First-principles data

* V3RbF10 in Pmma, no. 51: PBE+U magnetization M 0.00 μB per atom
* RbMnFeF6 in C2/c: PBE+U magnetization M 0.00 μB per atom